First-principles data

* PtPd₂ [P-3m1, No. 164]: PBEsol volume 14.7 Å³/atom
* BaAg₂SeTe [P3m1, No. 156]: PBEsol theoretical smallest direct gap 0.395 eV